formula & symmetry & case & method & remark & result \\
\hline
rearranged form of bare monoclinic HfO2(001), then modified (added HCl: 0.9 per nm²) & - & recoil ejection of Hf from the surface, kick along the outward normal to the Hf atom, which has 5 Hf-O and 1 Hf-Cl bonds to the surface and lies 1.97 Å below the highest atom, 1.06 nm² cell at 0 K, one trajectory after a recoil of 17.58 eV, the departing fragment being the kicked atoms with any ligands that hung on them, less any that have broken away & r²SCAN molecular dynamics & may be off, as the trajectory didn't conserve energy well & out-of-plane kinetic energy of the departing fragment at 11.8 fs 15.86 eV; out-of-plane kinetic energy of the departing fragment at 25.3 fs 13.09 eV; out-of-plane kinetic energy of the departing fragment at 38.8 fs 11.17 eV; out-of-plane kinetic energy of the departing fragment at 53.8 fs 9.93 eV; out-of-plane kinetic energy of the departing fragment at 68.8 fs 8.09 eV; out-of-plane kinetic energy of the departing fragment at 88.3 fs 4.84 eV \\
H-passivated Si(111) (one H per top-layer Si) after substitution of I for H at 5.2 nm⁻² & - & recoil ejection of I from the surface, outermost I atom with 1 I-Si bond to the surface, recoil along the outward surface normal, 1.15 nm² cell, 0 K & r²SCAN molecular dynamics & not checked against measurements & est. post-escape outward K.E. of I (recoil energy 3.7 eV) 0.10 eV; est. post-escape outward K.E. of I (recoil energy 3.903 eV) 0.25 eV; est. post-escape outward K.E. of I (recoil energy 4.149 eV) 0.48 eV \\
silanol-terminated SiO$_2$ (α-cristobalite, (101) face) with 4.9 single ≡Si–OH sites per nm² & - & O atom (in C10H10O3Y; bonded to 2 O) of the adsorbed product of the step O-Y(C5H5)2* + O3 → O-Y(C5H5)(C5H5O3)* (earlier: YCp3 binds at O-H and loses Cp as CpH), coverage 0.61 × 10¹⁴ cm⁻² & r²SCAN on r²SCAN+rVV10 geometries & the product may have lower forms & Bader atomic charge q(O) in the electronic ground state -0.06 e \\
amorphous InGaO_x (In/Ga = 2/1) & - & O atom (bonded to 2 In and 1 Ga at 1.92 to 2.17 Å), quenched, defect-free, sample ID 7 & HSE06 on r²SCAN geometries & such values missed their lab check; a learned potential made the glass & ¹⁷O quadrupolar coupling constant C_Q 4.75 MHz \\
rutile TiO2 & P42/mnm & Mg on Ti's site next to a vacancy of O, charge -1, spin 1/2, about C1 symmetry, nucleus: Ti with 6 O at 1.92 to 2.00 Å, 3.58 Å from the atom with the most spin, mean of 2 alike & DFT-HSE06 & hardly checked against measurements for such a metal; much of the isotropic part may be the PAW potential's error; the orbital term is left out, and may be large & A$_{iso}$(⁴⁷Ti) -2.30 MHz \\
Si$_2$H$_6$ adsorbed on a CoSi$_2$(111) slab, Si-terminated and precovered with 2.7 Cp per nm² & - & 1.49 nm² of surface per periodic cell & r²SCAN+rVV10//rev-vdW-DF2 & the same calculation in rev-vdW-DF2 missed its lab check on clean surfaces; the search may have missed a lower arrangement of the layer & adsorption energy (negative values indicate binding) -0.36 eV \\
adsorbate-free Ru(0001) & - & band of the skeletal bend at C bonded to O, two Ru and W (the 2nd highest in wavenumber of 3 such; one mode per cell) at the reacting site before the step W(CO)5* → W(CO)4* + CO* (earlier: W(CO)6 dissociates at its bond to CO), cell covering 1.0 square nanometres & rev-vdW-DF2 & such values missed their lab check in r2SCAN+rVV10 & vibrational frequency in the harmonic approximation 381 1/cm \\
hexagonal 4H-SiC(0001) with one OH per top-layer Si & - & ordered monolayer of the silanetriol C11H24O3Si (O-H* + R-Si(OH)3 → O-Si(OH)2R* + H2O, R = undec-10-enyl) & rev-vdW-DF2 & this kind of calculation missed its lab check; on the hexagonally stacked one of this polytype's two terraces; the silanes aren't cross-linked & most favourable monolayer density in terms of energy per molecule (of 3.49, 4.07 and 4.88) 3.49 molecules/nm² \\
layer of atomically adsorbed O on the TiSi(210) face terminated by both Si and Ti & - & axes b < c < a, 5.1 O atoms/nm² & rev-vdW-DF2 & this method missed its lab check on pure metals & mean adsorption energy per O atom, O taken from gaseous H$_2$O minus H$_2$, negative if exothermic -1.56 eV \\
amorphous In-Zn oxide (In:Zn = 1:2) & - & O atom (neighbours Zn at 2.01 Å (which has 4 O), Zn at 2.03 Å (5 O), In at 2.05 Å (4 O), In at 2.25 Å (4 O); 2.44 Å from the defect) at an O vacancy (charge 0; the missing O was bonded to 4 In; nearest metals In at 1.7 Å, In at 1.8 Å, In at 2.5 Å, Zn at 2.9 Å and In at 2.9 Å), 1 eV broadening, energy scale calibrated to ZnO's measured peak & r²SCAN with a full core hole & such values missed their lab check; a learned potential made the glass; includes a lasting rearrangement of the glass & rising-edge energy at 0.25 Mb in the O K-edge absorption spectrum 531.08 eV; spectral centroid E$_c$ of the oxygen K-edge absorption in the range 528 to 548 eV 538.62 eV; position of the 1st of 4 absorption peaks at the O K edge 532.0 eV; photon energy of O K-edge absorption peak 2 of 4 534.5 eV; O K-edge absorption peak energy (3rd of 4 peaks) 537.6 eV; O K-edge XAS peak position (4th of 4 peaks) 541.6 eV \\
Ge (germanium) & - & substitutional phosphorus atom next to a substitutional indium atom, defect charge 0, lattice constants taken from experiment & DFT-r2SCAN & such values missed their lab check; one k-point can split like atoms by about 0.3 eV & mean initial-state Ge 2p binding energy shift of 3 atoms at 3.0 Å from the defect centre, relative to the pristine crystal 0.39 eV; mean initial-state Ge 2p binding energy shift of 3 atoms at 3.2 Å from the defect centre, relative to the pristine crystal -0.43 eV; mean initial-state Ge 2p binding energy shift of 5 atoms at 4.1 Å from the defect centre, relative to the pristine crystal 0.10 eV; mean initial-state Ge 2p binding energy shift of 3 atoms at 5.0 Å from the defect centre, relative to the pristine crystal 0.06 eV \\
single Pd atom adsorbed at the B step edge (triangular microfacet) of Rh(111) & - & - & r²SCAN+rVV10 & this method missed its lab check on metal adatoms; the slab's magnetism may be an artefact & energy change on adsorbing a free atom at the step's foot (negative if bound) -4.485 eV \\
bixbyite indium sesquioxide & Ia-3 & technetium at the indium position, In site, CN = 6 (O), d$_{avg}$ = 2.18 Å, M = 2 μB (q = +2), 3 μB (q = +1), metastable at q = +2 & DD-r²SCAN & such values missed their lab check & Franck–Condon energy E$_{FC}$ in final charge state +2, from the ground-state geometry of initial charge state +1 0.90 eV; mean number of phonons emitted (Huang–Rhys factor) on relaxing in charge state +2 from the charge +1 geometry 17; ħΩ (charge +2, +2/+1 configuration coordinate) 47 meV; Franck–Condon energy E$_{FC}$ in final charge state +1, from the ground-state geometry of initial charge state +2 0.98 eV; mean number of phonons emitted (Huang–Rhys factor) on relaxing in charge state +1 from the charge +2 geometry 19; ħΩ (charge +1, +2/+1 configuration coordinate) 47 meV \\
the reaction Al(CH3)2Cl* → Al(CH3)Cl* + CH3* on Al-terminated RuAl(100) precovered with 2.5 Me-amd per nm² & - & 1.61 nm² cell, Me-amd: N,N'-dimethylacetamidinate & harmonic transition-state theory on RPBE//rev-vdW-DF2 & the layer rearranges into a higher form than its reference, and a lower one may exist; may be too fast, as any rise to the separated fragments isn't counted; the reactant is unbound in this method, so this means little & log10 of the rate constant of the forward reaction in s⁻¹ at 200 °C 5.0; log10 of the rate constant of the forward reaction in s⁻¹ at 300 °C 6.4; log10 of the rate constant of the forward reaction in s⁻¹ at 400 °C 7.4 \\
MgO (magnesia) & - & magnesium vacancy defect next to nitrogen at the oxygen position, charge -1, spin 1, about C2v symmetry, nucleus: Mg with 5 O at 2.03 to 2.15 Å and 1 N at 2.19 Å, 2.19 Å from the atom with the most spin, mean of 4 alike & DFT-HSE06 & - & magnesium-25 quadrupole coupling constant eQV_zz/h -3.02 MHz; asymmetry parameter η 0.69; integrated spin magnetization in the atom's Voronoi volume 0.009 electrons; PAW-sphere s spin population of the atom -0.001 electrons; atomic p spin population ρ$_p$ (PAW sphere) 0.001 electrons; atomic d spin population ρ$_d$ (PAW sphere) 0.002 electrons \\
ZnTe (zinc telluride) & - & aluminum at the zinc position, [defect] = 1×10²⁰ cm⁻³, q = +1, ignoring scattering from mobile carriers & r²SCAN + T-matrix and Boltzmann transport & this method missed its lab check on dopants that give free carriers; the defect's scattering is probably a little low & phonon thermal conductivity at 300 K with defect-induced force-constant changes but no mass difference 17.1 W m⁻¹ K⁻¹ \\
beta-Ga2O3 & C2/m & Se on O's site, on the O site with 3 Ga neighbours at a mean 1.91 Å, net spin 0 μB at charge +4 and 1 μB at charge +3, in a metastable form at charge +4 & HSE06 + one-dimensional multiphonon theory & it has rearranged away from the named sites; one charge is never the lowest (negative U); an unsure charge correction; the carrier changes its orbital on the way; from an extrapolated curve; depends on where the coupling is taken; such values missed their lab check badly, and real capture can be far faster & electron capture cross-section σ$_n$ at 300 K via direct multiphonon emission, defect charge q = +4 before capture 4.1e-14 cm²; electron capture cross-section σ$_n$ at 150 K via direct multiphonon emission, defect charge q = +4 before capture 6.5e-14 cm²; electron capture cross-section σ$_n$ at 450 K via direct multiphonon emission, defect charge q = +4 before capture 3.5e-14 cm²; direct multiphonon rate coefficient for electron capture at T = 300 K into the defect with initial charge q = +4 9.3e-07 cm³/s; thermal activation energy of σ$_n$ near 300 K, electron capture at q = +4 -0.01 eV \\
*CH$_3$CH(CH$_3$)NCHCHNC(CH$_3$)CH$_3$ → *CH$_3$CH(CH$_3$)NCHCNC(CH$_3$)CH$_3$ + *H over Ni(111) & - & - & r²SCAN+rVV10//rev-vdW-DF2 & the same calculation in rev-vdW-DF2 missed its lab check & activation energy (E$_a$) relative to the adsorbed reactant state 0.44 eV \\
reaction Al(dmap)(CH3)2* → Al(dmap)(CH3)* + CH3* on Al/Cu-terminated θ-CuAl2(101) & - & dmap: 1-dimethylamino-2-propoxide & rev-vdW-DF2 & this method missed its lab check; the surface itself rearranges & activation energy (E$_a$) relative to the adsorbed reactant state 0.56 eV; E$_{TS}$ − E(gas-phase reactant) -0.90 eV \\
the reaction Mo(CO)6* + O* → Mo(CO)5* + CO2* on Mo(321) precovered with 10.8 O per nm² & - & 1.67 nm² cell & rev-vdW-DF2 & the barrier may be too high, as the path starts above the reactants' lowest state & Mo–C distance in the transition state, breaking bond 2.74 angstrom; r(C···O) of the newly forming bond in the transition structure 1.22 angstrom; rigid-slab imaginary frequency at the first-order saddle point, given as a positive number 160 1/cm; q$_{ads}$(TS), net Bader charge -1.46 e; ZPE difference between transition state and initial state -0.02 eV \\
β-Si$_3$N$_4$(0001) with NH$_2$ and NH coverages of 6.0 and 6.0 nm⁻² & - & etch step (*N)2(*NH)Sn(NH2) + HF(g) → (*N)2(*NH)SnF + NH3(g) (HF replacing NH2; Sn in place of the reacting Si atom), computational cell spanning 1.50 nm² in the surface plane & RPBE//r²SCAN+rVV10 & r2SCAN+rVV10 missed its lab check on barriers & energy barrier from the adsorbed reactants to the transition state 0.34 eV; barrier height relative to the separated reactants -0.23 eV; energy barrier for the back reaction from the adsorbed product complex 0.35 eV \\
HfZrO$_4$ (hafnium zirconate) & Pc & hydrogen interstitial defect next to magnesium at the hafnium position, μ$_{tot}$(q = +2) = 1 μB, μ$_{tot}$(q = +1) = 0 μB, q = +1 in a metastable atomic configuration & DD-r²SCAN & from an extrapolated curve; such values missed their lab check & Franck–Condon energy E$_{FC}$ in final charge state +2, from the ground-state geometry of initial charge state +1 1.32 eV; mean number of phonons emitted (Huang–Rhys factor) on relaxing in charge state +2 from the charge +1 geometry 37 \\
(10-10) surface of AlN with one NH$_2$ group bonded to each outermost aluminum and one hydrogen atom to each outermost nitrogen & - & band of the N-H stretch of weakly hydrogen-bonded NH bonded to Al and Hf (one mode per cell) at the reacting site after the step N-H* + Hf(NMe2)4 → N-Hf(NMe2)3* + HNMe2, cell covering 0.9 square nanometres & r²SCAN+rVV10 & the product may have lower forms & d$_{avg}$ of the bonds involved in the stretching mode 1.024 angstrom; H···N hydrogen bond distance 2.54 angstrom \\
HfO$_2$ on InGaZn$_4$O$_7$ (both amorphous) & - & O atom (bonded to 1 Ga at 1.88 Å, 1 In at 2.13 Å and 1 Hf at 2.15 Å; bonded to the added Hf; 3.3 Å into the amorphous InGaZn4O7 from the interface) at Hf on Zn's site with added H (charge +3; 3.5 Å into the amorphous InGaZn4O7 from the interface) in a stack & PBEsol ΔSCF on HSE06 geometries & atoms' shifts narrowly missed their lab check; one small model of the interface; includes a wider rearrangement of the stack & O 1s binding energy shift relative to the average inside the defect-free amorphous InGaZn$_4$O$_7$ 0.36 eV; ΔE$_{init}$(O 1s) relative to the mean binding energy inside defect-free a-InGaZn$_4$O$_7$ 0.21 eV; O 1s binding energy shift arising from final-state effects, relative to the average line inside the amorphous InGaZn$_4$O$_7$ in the absence of the defect 0.15 eV \\
amorphous GaZnO_x (Ga/Zn = 2/1) & - & O atom (of a hydroxyl; neighbours Zn at 2.03 Å (which has 4 O), Ga at 2.04 Å (5 O), Zn at 2.15 Å (4 O); H at 0.970 Å; 0.97 Å from the defect) at interstitial H (charge -1; as a hydroxyl; nearest metals Ga at 2.4 Å, Zn at 2.4 Å, Zn at 2.5 Å, Ga at 3.0 Å and Ga at 3.4 Å) & r²SCAN ΔSCF & a learned potential made the glass; metals trap two of the electrons; includes a lasting rearrangement of the glass; without the cell's charged background, about 0.2 eV higher per unit of positive charge & XPS chemical shift ΔE$_b$ of the O 1s level relative to its mean in the defect-free film 1.86 eV \\
amorphous In-Ga-Zn-O (In:Ga:Zn = 2:1:3) & - & O atom (bonded to 1 In, 1 Ga and 3 Zn at 1.88 to 2.38 Å), quenched, defect-free, sample ID 7 & HSE06 on r²SCAN geometries & such values missed their lab check; a learned potential made the glass & ¹⁷O quadrupolar coupling constant C_Q -1.16 MHz \\
gaseous WOF4(NHMe2) & - & name: (dimethylamine)tetrafluorooxotungsten & binary-encounter-Bethe (BEB) theory on G0W0 levels//ωB97X-D3(BJ) & not checked against measurements & 100 eV total electron ionisation (EI) cross-section 18.1 Å²; 200 eV total electron ionisation (EI) cross-section 15.8 Å²; 500 eV total electron ionisation (EI) cross-section 10.1 Å²; 1000 eV total electron ionisation (EI) cross-section 6.29 Å² \\
adsorbed Co monomer on a pseudomorphic Zn double layer on Cu(111) & - & - & RPBE & not checked against measurements; the added element's arrangement is assumed & hopping diffusion barrier E$_{hop}$ along the lowest-barrier direction 0.149 eV; adatom–substrate atom exchange barrier 0.710 eV \\
ZnInGaO$_4$ (IGZO) & R3m & tin at the zinc position, ordered host, 1×10²⁰ defects per cm³ in charge state +2, excluding free-carrier scattering & r²SCAN + T-matrix and Boltzmann transport & this method missed its lab check on dopants that give free carriers; the defect's scattering is probably a little low; the real, disordered material conducts heat much less well & lattice thermal conductivity along the c axis at 300 K 15.8 W m⁻¹ K⁻¹ \\
gas-phase oxygen transfer Rh(acac) + N2O → RhO(acac) + N2 & - & acac: acetylacetonate & transition-state theory with Eckart tunneling on ωB97M-V//ωB97X-D3(BJ) & this method missed its lab check on rates; a ground state's spin is unsure; a lower saddle may exist; a far lower saddle may exist & log10 of the reaction efficiency k/k$_{coll}$ at 100 °C in the high-pressure limit -6.8; log10 of the reaction efficiency k/k$_{coll}$ at 200 °C in the high-pressure limit -6.3; log10 of the reaction efficiency k/k$_{coll}$ at 300 °C in the high-pressure limit -6.0; log10 of the reaction efficiency k/k$_{coll}$ at 400 °C in the high-pressure limit -5.8 \\
isolated copper adatom on a two-layer pseudomorphic copper film on the (111) surface of platinum & - & - & transition-state theory on r²SCAN+rVV10 with PBEsol's prefactor & not checked against measurements; it's partly embedded in the top layer; the slab's magnetism may be an artefact; the added element's arrangement is assumed & rate constant k$_{hop}$(25 °C) per path, easiest direction 2.1e+09 s⁻¹; rate constant k$_{hop}$(100 °C) per path, easiest direction 1e+10 s⁻¹; rate constant k$_{hop}$(250 °C) per path, easiest direction 5.9e+10 s⁻¹; rate constant k$_{hop}$(400 °C) per path, easiest direction 1.6e+11 s⁻¹ \\
reaction TiCpCl3* → Ti(cyclo[CCHCHCHCH])Cl3* + H* on Al-terminated Al3Ti(110) precovered with 7.1 CH3 per nm² & - & 1.4 nm² of surface per periodic cell & optB88-vdW//rev-vdW-DF2 & the same calculation in rev-vdW-DF2 missed its lab check on clean surfaces' barriers; the layer has a lower arrangement that the search missed; the search may have missed a lower arrangement of the layer; the layer is metastable; it binds differently on the clean surface & transition-state destabilisation relative to the clean surface, both energies referenced to the gas (positive = less stable) 1.61 eV \\